Computed values

* hafnium cobalt ruthenium carbide (HfCoRu2C) in P4/mmm: r2SCAN magnetic moment per atom 0.2 μB per atom
* intermetallic Sc2HfIr in Cmcm: r2SCAN second-order elastic constant C44 11.5 GPa, second-order elastic constant C55 51.8 GPa, second-order elastic constant C66 59.5 GPa
* silver bismuth telluride (Ag3BiTe3) in R-3: r²SCAN+rVV10 calculated Eg (direct) 1.10 eV, calculated energy gap including spin-orbit interaction 0.54 eV
* cadmium manganese iodide (CdMn2I6) in C2/m: r²SCAN+U+rVV10 calculated energy band gap 2.7 eV